Computed values

Task: estimate the ωB97M-V//ωB97X-D3(BJ) result for the gas-phase dissociative electron attachment e⁻ + Te(iPr)Cl → TeCl⁻ + iPr (remark: not checked against measurements).
Answer: Eth (thermochemical, 0 K) -0.23 eV

Q: What does DD-RSH-CAM give for interstitial Ti in 4H-SiC in P63mc (remark: a lower state may be missing; a charge may not be stable; this method missed its lab check)?
A: The lowest stable charge state is -1 e.